DFT results

Formula; System; Theory; Remark; Result
zinc-blende ZnS(110) with 1 ML of H2S (one per surface Zn), one-third dissociated into SH and H; "band of the S-H stretch of hydrogen-bonded SH2 bonded to Zn (the lower in wavenumber of 2 such; one mode per cell) at the reacting site after the step S-H* + SiMe3(NMe2) → S-SiMe3* + HNMe2, lateral cell size 1.2 nm²"; DFT-PBEsol; "not checked against measurements; the product may have lower forms; rough, from few k-points"; infrared intensity (per cell, summed over both in-plane directions) 2900 km/mol
α-cristobalite SiO2(101) with a single-silanol density of 4.9 nm⁻²; band of the symmetric Si-Cl stretch of Cl bonded to Si (one mode per cell) at the reacting site after the step O-H* + Si(nPr)Cl3 → O-SiCl3* + C3H8, lateral cell size 1.6 nm²; r2SCAN+rVV10; "not checked against measurements; the product may have lower forms; less sure, as it couples to atoms that were held"; infrared intensity (per cell, field normal to the surface) 31 km/mol
Si(100)-(2×1):H with one H bonded to each Si of every dimer; "band of the C-H stretch of CH2 bonded to two C (mixed with the antisymmetric C-H stretch of CH2 bonded to C and Si; one mode per cell) at the reacting site after the step Si-H* + Si(nPr)Cl3 → Si-Si(nPr)Cl2* + HCl, lateral cell size 1.2 nm²"; rev-vdW-DF2; "not checked against measurements; the product may have lower forms"; infrared intensity (per cell, field normal to the surface) 0.6 km/mol
amorphous InGaZnO4 surface with 6.9 OH groups per nm²; band of the Ti-O stretch of O bonded to Ga and Ti (one mode per cell) at the reacting site after the step O-H* + TiCl4 → O-TiCl3* + HCl, lateral cell size 1.2 nm²; r2SCAN+rVV10; "not checked against measurements; one small patch, and a learned potential made the glass; the product may have lower forms"; infrared intensity (per cell, field normal to the surface) 79 km/mol
β-Si3N4(0001) with surface densities of 6.0 nm⁻² for NH2 and 6.0 nm⁻² for NH; band of the antisymmetric N-C stretch of CH3 bonded to N (one mode per cell) at the reacting site after the step N-Hf(NH2)(NMe2)2* + NH3 → N-Hf(NH2)2(NMe2)* + HNMe2 (earlier: Hf(NMe2)4 binds at N-H and loses NMe2 as HNMe2, then NH3 replaces the grafted group's NMe2 with NH2, releasing HNMe2), lateral cell size 1.5 nm²; DFT-PBEsol; "not checked against measurements; another conformer than in r2SCAN+rVV10; the product may have lower forms; rough, from few k-points"; infrared intensity (per cell, summed over both in-plane directions) 50 km/mol
GaAs(110), with one OH on each top Ga and one H on each top As; "band of the bend of OH bonded to Ga (the higher in wavenumber of 2 such; one mode per cell) at the reacting site after the step O-H* + SiMe3(NMe2) → O-SiMe3* + HNMe2, 1.4 nm² cell"; r2SCAN+rVV10; "not checked against measurements; the product may have lower forms"; infrared intensity (per cell, field normal to the surface) 9.4 km/mol
AlN(10-10) surface with each top-layer Al capped by one NH2 and each top-layer N by one H; band of the symmetric N-H stretch of weakly hydrogen-bonded NH2 bonded to Hf (one mode per cell) at the reacting site before the step N-H* + N-Hf(NH2)3* → (N)2Hf(NH2)2* + NH3 (earlier: HfCl4 binds at N-H and loses Cl as HCl, then NH3 replaces the grafted group's Cl with NH2, releasing HCl (three times)), lateral cell size 0.9 nm²; DFT-PBEsol; "not checked against measurements; another conformer than in r2SCAN+rVV10"; infrared intensity (per cell, field normal to the surface) 14 km/mol
clean Si0.25Ge0.75(001)-2×1; band of the symmetric B-H stretch of BH2 bonded to Si (one mode per cell) at the reacting site after the step BH3(g) → BH2* + H* (at the two atoms of one dimer (bare Si and bare Si)), 2.5 nm² cell; r2SCAN+rVV10; "not checked against measurements; the product may have lower forms"; infrared intensity (per cell, field normal to the surface) 27 km/mol